First-principles data

Task: estimate the PBEsol with a finer k-mesh on r2SCAN+rVV10 geometries result for a Pca2_1 HfO2(001) ferroelectric capacitor with Si-terminated MoSi2(001) electrodes under short-circuit boundary conditions (8 cation planes thick, tetragonal MoSi2 strained to fit the film, abrupt single-domain model, polarization counted from cubic fluorite, polarized from bottom to top, with one O moved from the film's outermost layer into the electrode at the top interface, one per 52 Å², neutral cell) (remark: the same calculation in r2SCAN+rVV10 missed its lab check).
Answer: O transfer energy from the film into the electrode 4.17 eV

Q: What does r2SCAN on HSE06 geometries give for C on O's site next to La on Al's site in alpha-Al2O3 (R-3c) (charge +1, spin 1/2, about C1 symmetry, nucleus: O with 1 C at 1.45 Å and 2 Al at 1.86 to 1.98 Å, 1.45 Å from the atom with the most spin) (remark: this charge is never the stable one; in a test radical the isotropic part was over 25% off the all-electron value)?
A: The Fermi contact hyperfine coupling a_iso of ¹⁷O is -16.9 MHz and the A_dip(¹⁷O) (A∥ = A_iso + 2A_dip) is -11.3 MHz.

Q: What does r2SCAN give for a Ga atom (bonded to 4 O; 3.38 Å from the defect) at an O vacancy (charge 0; the missing O was bonded to 2 In and 1 Zn; nearest metals In at 2.0 Å, Zn at 2.3 Å, In at 2.6 Å, Zn at 2.6 Å and In at 3.0 Å) in amorphous In-Ga-Zn-O (In:Ga:Zn = 2:1:3) (remark: not checked against measurements; a learned potential made the glass; it may ionize in a larger cell; with the core hole its sign may differ)?
A: The initial-state ΔBE(Ga 1s) vs. the Ga mean in the defect-free film is 0.30 eV and the initial-state Ga 1s core-level binding energy shift relative to the same atom in the defect-free structure is 0.04 eV.

Q: What does PBE0-D3(BJ) on r2SCAN+rVV10 geometries give for the reaction Si-N + HCl → Si-Cl + H-N of one molecule with one Si-N bond in Si-rich a-SiN:H with 13 at.% H (Si52N56H16 model) (single representative site, d(Si–N) = 1.75 Å, attacked Si coordination: 1 H + 3 N, leaving N coordination: 3 Si, ∠Si–N–Si = 108° and 133° to the breaking bond) (remark: the same calculation in r2SCAN+rVV10 missed its lab check on reaction energies; the glass is a bond-switching model)?
A: The ΔE_rxn (vs. free molecule + empty glass, negative = favourable) is -0.10 eV.

Task: estimate the r2SCAN+rVV10 result for the band of the Si-O stretch of OH bonded to Si (mixed with the motion of the slab's own bonds; bend of OH bonded to Si; the higher in wavenumber of 2 such; 6 modes per cell) at the reacting site before the step O-MoOCl3* + NH3 → O-MoOCl2(NH2)* + HCl (earlier: MoOCl4 binds at O-H and loses Cl as HCl) on (101)-oriented alpha-cristobalite SiO2 with 4.9 Q3 Si-OH surface sites per nm² (1.6 nm² per periodic cell) (remark: such values missed their lab check in r2SCAN+rVV10).
Answer: ω_harm (intensity-weighted mean) 973 cm-1 and harmonic wavenumber after deuteration (H → D) 954 cm-1

Q: What does DD-r2SCAN give for Li incorporated on the Mg sublattice neighboring Li incorporated on the Mg sublattice in MgO (charge-state-specific ground-state geometry) (remark: the supercell may bias an open shell's anisotropy; not checked against measurements)?
A: The algebraically smallest eigenvalue of P_ij, the elastic dipole tensor, in the -1 charge state with E_F at the valence-band edge (positive if the crystal expands) is -1.6 eV, the middle principal elastic dipole moment at charge -1, Fermi level at VBM (sign convention: positive expands the crystal) is 1.1 eV and the P_1 in the -1 charge state for E_F = E_v (elastic dipole principal values ordered P_1 ≥ P_2 ≥ P_3, positive for dilatation of the crystal) is 4.0 eV.

Q: What does LAK on r2SCAN geometries give for an O atom (bonded to 4 In; 3.55 Å from the defect) at an O vacancy (charge +2; the missing O was bonded to 4 In; nearest metals In at 2.1 Å, In at 2.2 Å, In at 2.4 Å, In at 2.6 Å and In at 3.5 Å) in amorphous In-Ga oxide (In:Ga = 3:1) (remark: such values missed their lab check; a learned potential made the glass; the structure isn't a minimum in HSE06)?
A: The electric quadrupole coupling constant C_Q of the O-17 nucleus is -1.75 MHz.

Q: What does ωB97M-V/SMD//B3LYP-D4 give for H2O2 oxidation of the Si-Si bond in SiH3-SiH3, a cluster model of silicon, in water (4 extra explicit H2O, [etchant] = 1 M, multistep oxidation pathway) (remark: this method missed its lab check; the change with temperature is unreliable)?
A: The Gibbs free energy barrier at 80 °C (largest rise from the reactants or any preceding minimum) is 136.0 kJ/mol and the log₁₀(k_TST/s⁻¹) per bond (80 °C, [etchant] = 1 M) is -7.3.

Task: estimate the RPBE//rev-vdW-DF2 result for the reaction (Cp)* → cyclo[CCHCHCHCH]* + H* on Al-terminated NiAl(100) (remark: a much lower path may exist).
Answer: transition-state energy relative to the adsorbed reactant 1.66 eV

Q: What does r2SCAN+rVV10 give for NH2 on C(111):H (diamond, one H per topmost C) (not dissociated, surface concentration 1.14E14 cm-2) (remark: at best metastable, as a reacted form is lower in r2SCAN+rVV10)?
A: The slab deformation energy is 0.00 eV, the molecular deformation energy on adsorption is 0.00 eV, the interaction energy of the strained adsorbate and surface in the distortion/interaction analysis is -0.19 eV, the non-local van der Waals contribution to the adsorption energy is -0.09 eV, the change in zero-point vibrational energy on adsorption is 0.05 eV and the highest harmonic vibrational frequency of the adsorbate is 3444 cm-1.

Q: What does B2GP-PLYP-D3(BJ)//ωB97X-D3(BJ) give for the gas-phase dissociative electron attachment e⁻ + GaMe3(thf) → GaMe3⁻ + THF (thf: tetrahydrofuran) (remark: not checked against measurements)?
A: The thermochemical onset at 0 K is 0.86 eV.

Q: What does r2SCAN+rVV10 give for a self-supporting (101)-cut sheet of tetragonal anatase (I41/amd) TiO2 made up of 6 layers of cations (bare 2×1 supercell of 39 Å² with 1 Y substituting for Ti and 1 interstitial H, dopants in the surface cation layer) (remark: not checked against measurements)?
A: The solution energy (taking up bixbyite Y2O3 and H2O and giving off rutile TiO2) is -0.175 eV per Y and the ΔE_vac(doped) − ΔE_vac(undoped) with ΔE_vac taken as dopant-side face minus far face is -1.49 eV.

Task: estimate the r2SCAN on r2SCAN+rVV10 geometries result for a freestanding (011)-oriented HfO2 thin film 8 cation layers thick, cut from the ferroelectric orthorhombic Pca2_1 phase (P ∥ c, 2 H2O(ads) per face and 1 H⁺ transferred (+ face → − face) per 37 Å² cell) (remark: not checked against measurements; the bare film is only metastable).
Answer: H2O adsorption energy per cell relative to the bare film (negative = favorable) -7.446 eV

Task: estimate the optB88-vdW//rev-vdW-DF2 result for N2H4/Ru(0001) precovered with tmm at a density of 2.0 nm⁻² (1.02 nm² cell, tmm: trimethylenemethane) (remark: the same calculation in rev-vdW-DF2 missed its lab check on clean surfaces).
Answer: adsorption energy ΔE_ads (exothermic negative) -1.30 eV and change in adsorption energy relative to the clean surface (positive = weaker binding) 0.38 eV

Task: estimate the HSE06 result for vacancy-compensated Mg-doped Hf0.25Zr0.75O2 (monoclinic, P21/c) with 6.25% Mg on cation sites and 3.12% vacancies on O sites (fully relaxed Zr23Hf7Mg2O62 supercell, one special quasi-random structure) (remark: not checked against measurements).
Answer: average high-frequency dielectric constant ε_∞ 4.33

Task: estimate the harmonic transition-state theory on r2SCAN+rVV10//rev-vdW-DF2 result for the reaction Ni(cyclo[CCHCHCHCH])(CH2CHCH2)* → Ni(CH2CHCH2)* + cyclo[CCHCHCHCH]* on Ni/Si-terminated NiSi(010) (axes b < a < c) (remark: the same calculation in rev-vdW-DF2 missed its lab check on barriers; an adsorbate's ring lies on the surface, and has nearly left its metal).
Answer: log10 k_fwd (s⁻¹) at 200 °C 8.8, log10 k_fwd (s⁻¹) at 300 °C 9.6 and log10 k_fwd (s⁻¹) at 400 °C 10.1

Task: estimate the transition-state theory on RPBE//r2SCAN+rVV10 result for the reaction N-SiBr3* + NH3 → N-SiBr2(NH2)* + HBr (co-reactant's ligand exchange; following N-H* + SiBr4 → N-SiBr3* + HBr; the grafted Si is bonded to one NH of the surface) on (0001) face of β-Si3N4 bearing 6.0 NH2 and 6.0 NH per 100 Å² (A_cell = 1.50 nm²) (remark: r2SCAN+rVV10 missed its lab check on barriers; this method's largest rise lies between other states).
Answer: log10 of the pseudo-first-order rate constant (s⁻¹) for reaction of a free site with the gas at 1 Torr and 100 °C -7.6, log10 of the pseudo-first-order rate constant (s⁻¹) for reaction of a free site with the gas at 1 Torr and 200 °C -5.5, log10 of the pseudo-first-order rate constant (s⁻¹) for reaction of a free site with the gas at 1 Torr and 300 °C -4.1 and log10 of the pseudo-first-order rate constant (s⁻¹) for reaction of a free site with the gas at 1 Torr and 400 °C -3.1

Q: What does HSE06 on r2SCAN geometries give for an H atom (of a hydroxyl; nearest O at 1.005 and 1.71 Å; its O has Ga at 1.92 Å (which has 4 O), Zn at 2.05 Å (4 O), Zn at 2.16 Å (4 O)) at an O vacancy holding two H (charge +2; as one H on metal and a hydroxyl; the missing O was bonded to 4 Zn; nearest metals Zn at 1.8 Å, Zn at 2.1 Å, Zn at 2.7 Å, Zn at 2.9 Å and Ga at 3.5 Å) in amorphous In-Ga-Zn-O (In:Ga:Zn = 1:3:6) (remark: such values missed their lab check, which had only other elements; a learned potential made the glass)?
A: The electric quadrupole coupling constant C_Q of the ²H nucleus is 0.183 MHz and the quadrupole asymmetry parameter η is 0.01.

Task: estimate the r2SCAN result for antisite As on the Ga sublattice neighboring H at an interstitial site in GaAs (total magnetic moment 1 μB for q = 0 and 0 μB for q = -1) (remark: one charge is never the lowest (negative U); this method missed its lab check).
Answer: (−1/0) thermodynamic transition level above the valence band edge 0.85 eV and (−1/0) thermodynamic transition level below the conduction band edge 0.11 eV

Task: estimate the DD-r2SCAN result for La on Zr's site next to Y on Zr's site in monoclinic ZrO2 (P21/c) (in its lowest form at each charge) (remark: not checked against measurements).
Answer: lowest eigenvalue of the elastic dipole tensor in charge state 0 (positive for lattice expansion) 17.9 eV, intermediate principal elastic dipole component, charge 0 (sign convention: positive = expansive) 25.4 eV and largest principal value of the elastic dipole tensor in charge state 0 (positive for lattice expansion) 33.0 eV

Task: estimate the HSE06 result for Si incorporated on the Sb sublattice neighboring H at an interstitial site in GaSb (charge-state-specific ground-state geometry) (remark: not checked against measurements).
Answer: lowest eigenvalue of the elastic dipole tensor in charge state 0 (positive for lattice expansion) -1.7 eV, intermediate principal elastic dipole component, charge 0 (sign convention: positive = expansive) -1.7 eV and largest principal value of the elastic dipole tensor in charge state 0 (positive for lattice expansion) 1.3 eV

Q: What does r2SCAN give for F interstitial at the coincidence-site-lattice interface between IrAl(110) and Ta-terminated TaN(0001) with the WC structure (solute coverage 1 atom per 1.14 nm², 9:16 coincidence cell, 5.9° rotation, TaN strained -0.4% and -4.2%) (remark: this method missed its lab check; an idealized interface, with no sites tried inside the TaN; the host has moments that may be an artifact; the conductor would break within itself first)?
A: The Rice-Wang embrittlement energy per solute atom, signed negative for embrittlers and positive for cohesion enhancers, solute ending up on the TaN fracture surface is -3.97 eV and the change in Griffith work of interfacial separation due to the solute, per unit area, solute on the TaN free surface after cleavage is -0.56 J m⁻².

Task: estimate the LC-ωPBE-D3(BJ)/SMD//B3LYP-D4 with no outer waters result for the aqueous conversion of [Ce(C2H7O7P2)(H2O)6]²⁺ (square antiprismatic, doublet, ligand bound by 2 phosphoryl O, protonated at alcohol O and phosphoryl O ×3) to [Ce(C2H7O7P2)(H2O)5]²⁺ (capped trigonal prismatic, doublet, ligand bound by 2 phosphoryl O, protonated at alcohol O and phosphoryl O ×3) (balanced by liquid water; ligand, in any protonation state: 1-hydroxyethane-1,1-diphosphonate) (remark: not checked against measurements).
Answer: standard ΔG at 25 °C 1.6 kJ/mol

Task: estimate the HSE06 result for Al on Si's site with added H near the interface of nitrided SiO2 on the polar faces of 4H-SiC (0.5 Å into the 4H-SiC from interface 1, the Si face, (0001), of 4H-SiC against nitrided SiO2) (remark: one site in one model; its depth differs with its charge; not checked against measurements).
Answer: defect passivation energy (products minus reactants) for a molecular H2 reservoir, with E_F midway between the VBM and CBM of 4H-SiC -0.83 eV

Q: What does PBEsol give for interface diffusion of Au along the Cu(111)‖3C-SiC(111) coincidence interface (Si-terminated 3C-SiC) (periodic interface cell with 13:9 surface cells, 13.9° between the lattices, SiC strain -1.4% × -1.4%) (remark: the same calculation in r2SCAN missed its lab check; an idealized interface)?
A: The E(substitutional Au) − E(most stable Au state there) is 0.00 eV and the relative energy of the substitutional Au–vacancy pair on Cu sites, referenced to the most stable Au state there is 1.03 eV.

Task: estimate the r2SCAN result for a regular Si-Si bond with added 2 Cl near the interface of SiO2 on Si(001) (model 2) (at a depth of 1.9 Å in the Si from interface 1) (remark: one site in one model; one charge is only metastable; the defect moves or rebonds away from this site; its depth differs with its charge; the same calculation in HSE06 missed its lab check).
Answer: 0/-1 CTL with respect to the VBM of Si 1.19 eV, 0/-2 CTL with respect to the VBM of Si 1.18 eV and -1/-2 CTL with respect to the VBM of Si 1.18 eV

Task: estimate the r2SCAN result for an O atom (bonded to 2 In and 2 Zn; 2.15 Å from the defect) at an O vacancy (charge +2; the missing O was bonded to 1 In and 3 Zn; nearest metals Zn at 2.0 Å, Zn at 2.1 Å, Zn at 2.5 Å, In at 2.8 Å and In at 2.9 Å) in amorphous indium-zinc oxide (1:2 In:Zn) (remark: not checked against measurements; a learned potential made the glass; includes a lasting rearrangement of the glass; without the cell's charged background, about 0.2 eV higher per unit of positive charge; with the core hole its sign may differ).
Answer: initial-state ΔBE(O 1s) vs. the O mean in the defect-free film 0.78 eV and initial-state O 1s core-level binding energy shift relative to the same atom in the defect-free structure 0.51 eV

Task: estimate the PBEsol ΔSCF on r2SCAN+rVV10 geometries result for a Ta atom (bonded to 5 Cl, and to N and 2 Ta of the surface) of intact adsorbed TaCl5 on distorted, bare (100) slab of cubic TaN (adsorbate coverage of 0.65 per nm²) (remark: not checked against measurements; the thin slab distorts; the surface is metastable, as it has a lower form; the slab is probably too thin, so it may be 0.4 eV off; less sure for a transition metal in a compound).
Answer: E_B(Ta 4f7/2) + Φ(adsorbate-free surface) − E_B(Ta 4f7/2 of Ta bonded to 5 Cl in gas-phase TaCl5) -6.18 eV

Q: What does PBEsol give for polar orthorhombic (Pca21) HfO2 with La on 12.5% of the cation sites and compensating vacancies on 3.12% of the O sites (clamped to the polar phase's (111) plane at 0% biaxial strain, in its own lowest orientation, one quasi-random Hf28La4O62 cell) (remark: not checked against measurements)?
A: The min(a_pc, b_pc, c_pc) is 5.101 Å, the middle pseudocubic lattice parameter is 5.142 Å and the length of the longest pseudocubic cell edge is 5.250 Å.

Task: estimate the PBEsol (partly with r2SCAN force constants) + T-matrix and Boltzmann transport result for Ge on Al's site in AlSb (F-43m) (charge -1, Ge relaxed off the site, like an interstitial beside a vacancy, no free-carrier scattering, 1e20 defects/cm³, 300 K, relaxation-time approximation) (remark: the same calculation in r2SCAN missed its lab check on dopants that give free carriers; the defect's scattering is probably a little low; from a small supercell, whose images affect the defect strongly).
Answer: vibrational frequency below which modes carry 50% of the phonon heat flux 0.81 THz and phonon mean free path at 50% cumulative thermal conductivity 540 nm

Task: estimate the ωB97M-V//r2SCAN+rVV10 result for the reaction Y(TMEDA)* + 3 F* → Y vacancy + YF3(TMEDA)(g) (TMEDA = tetramethylethylenediamine) at a top Y atom (originally bonded to 3 O and 3 F) on fluorinated (111) surface of cubic bixbyite Y2O3, 3.1 F atoms/nm² (1.94 nm² slab cell) (remark: not checked against measurements).
Answer: E_des of the etch product 7.90 eV

Q: What does HSE06 give for Li incorporated on the Ga sublattice in β-Ga2O3 (charge -1, spin 1/2, on the Ga site with 4 O at a mean 1.84 Å, about Cs symmetry, nucleus: Li with 4 O at 1.83 to 2.03 Å, part of the defect, 2.03 Å from the atom with the most spin)?
A: The ⁷Li isotropic hyperfine coupling constant is -2.62 MHz, the anisotropic ⁷Li hyperfine constant b (A∥ = a + 2b) is 2.97 MHz, the ⁷Li quadrupolar coupling constant C_Q is -0.17 MHz, the site spin magnetisation (Voronoi-cell integration) is -0.001 electrons and the p-projected spin magnetization within the atom's PAW sphere is -0.001 electrons.